HSE06 on r2SCAN geometries gives the 81 O atoms in amorphous In-Zn mixed oxide with a molar In-to-Zn ratio of 1:3 (defect-free, quenched sample 5) (remark: such values missed their lab check; a learned potential made the glass) a mean absolute ¹⁷O quadrupolar coupling constant C_Q over all sites of 2.48 MHz, a mean absolute ¹⁷O C_Q of the 9 OM3 sites (M = metal) of 4.10 MHz, a mean absolute ¹⁷O C_Q of the 68 OM4 sites (M = metal) of 2.28 MHz and a mean absolute ¹⁷O C_Q of the 4 OM5 sites (M = metal) of 2.22 MHz. HSE06 on r2SCAN geometries predicts that the 108 O atoms in amorphous In-Ga mixed oxide with a molar In-to-Ga ratio of 3:1 (defect-free, quenched sample 5) (remark: such values missed their lab check; a learned potential made the glass) has a mean absolute ¹⁷O quadrupolar coupling constant C_Q over all sites of 3.27 MHz, a mean absolute ¹⁷O C_Q of the 41 OM3 sites (M = metal) of 4.74 MHz and a mean absolute ¹⁷O C_Q of the 66 OM4 sites (M = metal) of 2.38 MHz. HSE06 on r2SCAN geometries predicts that the 91 O atoms in amorphous InGaZnO_x (In/Ga/Zn molar ratio 2/1/2) (defect-free, quenched sample 7) (remark: such values missed their lab check; a learned potential made the glass) has a mean absolute ¹⁷O quadrupolar coupling constant C_Q over all sites of 3.39 MHz, a mean absolute ¹⁷O C_Q of the 31 OM3 sites (M = metal) of 4.72 MHz and a mean absolute ¹⁷O C_Q of the 60 OM4 sites (M = metal) of 2.70 MHz.